At the DFT-r2SCAN level, zirconium diselenide (No. 141) shows a formation energy of -1.44 eV atom⁻¹. According to DFT-PBE, zincblende indium(III) phosphide (No. 216) (+2% biaxial strain parallel to (001), zero out-of-plane strain) has an average nearest-neighbor distance of 2.615 angstrom, a d<sub>min</sub>(In–first shell) of 2.615 angstrom and a maximum distance from In to its first-shell neighbors of 2.615 angstrom. According to GLLB-SC, ordered Ge<sub>0.5</sub>Si<sub>0.5</sub>O<sub>2</sub> (No. 65) ((001) plane strained biaxially by +1.5%) has a theoretical minimum direct energy gap of 5.169 eV. At the CHGNet 0.3.0 (machine-learned potential) level, MnCoSn2O6 (R3) (+1.5% biaxial strain in the (0001) plane) (remark: not the ground state) shows an average volume per atom of 12.2 Å^3/atom.